binary-encounter-Bethe (BEB) theory on G0W0 levels//ωB97X-D3(BJ) predicts that gaseous Hf(NH2)(NMe2)3 (name: amidotris(dimethylamido)hafnium) (remark: not checked against measurements) has a peak electron-impact total ionization cross section (TICS) of 34.8 Å² and an E(σ_max) for electron-impact ionization of 72 eV.